With MACE-MPA-0 (machine-learned potential), we obtain for Cu2ZnSiS2Se2 (space group C2, no. 5) a lowest optical-branch frequency at the BZ center (negative for an imaginary mode) of 69.67 cm-1.
Calculations on CsBeAs (space group P-6m2, no. 187) with r²SCAN yield a formation energy from the elements of -0.46 eV atom⁻¹.
Calculations on Nb4Mo3Pt (space group Pmmm, no. 47) with MACE-MPA-0 (machine-learned potential) yield a lowest optical-branch frequency at the BZ center (negative for an imaginary mode) of 80.79 cm-1.
With r²SCAN, we obtain for TiHf2Nb3C3 (space group R3, no. 146) a formation energy from the elements of -0.67 eV atom⁻¹.